Calculated properties

When KIO3 [R3c] is calculated with r²SCAN, the average ε∞ is 3.291, the directionally averaged long-wavelength refractive index is 1.814 and the double refraction (ne − no) is -0.138. Experimentally, KIO3 (P1) has a refractive index of 1.8343 (at 589 nm, greatest principal value).

We ran PBEsol on Cd4ZnSSe4 [R3m] and found that its heat of formation is -0.59 eV/atom.

When BaAg2SiSe4 [I222] is calculated with SCAN (remark: doubtful: it includes the strain energy of another functional's geometry), the heat of formation is -0.89 eV/atom.

When SrNiSi [P4/nmm] is calculated with PBEsol, the heat of formation is -0.54 eV/atom.